Calculated properties

AlMn₃C in Pm3̄m, No. 221 | r2SCAN | heat of formation -0.18 eV per atom